Calculated properties

Formula  Symmetry  Theory  Direct contribution to the absorption coefficient at 589 nm [per μm]
ZnV3O8  Cm, monoclinic  r²SCAN+U shifted to the HSE06 gap  20
Sr3CdIrO6  R-3c, rhombohedral  r²SCAN shifted to the HSE06 gap  10
NaScPuBr6  P-31c, trigonal  r²SCAN+rVV10 shifted to the HSE06 gap  2.8
Cs3Ag2O4  Cmcm, orthorhombic  r²SCAN shifted to the HSE06 gap  9.2